Calculated properties

Q: What does HSE06 give for the oxygen vacancy with an added fluorine atom near the interface of orthorhombic Hf0.5Zr0.5O2(100) deposited on amorphous SiO2 (1.8 Å from interface 1, on the orthorhombic Hf0.5Zr0.5O2 side) (remark: one site in one model; shallow levels aren't counted)?
A: The lowest-energy charge state with the Fermi level at the valence-band maximum of orthorhombic Hf0.5Zr0.5O2 is 1 e and the stable charge state with the Fermi level at the CBM of orthorhombic Hf0.5Zr0.5O2 is 0.00 e.

Task: estimate the HISS result for the oxygen vacancy with an added hydrogen atom near the interface of orthorhombic Hf0.5Zr0.5O2(100) deposited on amorphous Al2O3 (d_int = 0.0 Å (in a-Al2O3, from interface #1)) (remark: one site in one model; shallow levels aren't counted; the passivant doesn't stay bonded at the defect; its depth differs with its charge).
Answer: lowest-energy charge state with the Fermi level at the valence-band maximum of orthorhombic Hf0.5Zr0.5O2 3 e and stable charge state with the Fermi level at the CBM of orthorhombic Hf0.5Zr0.5O2 -1 e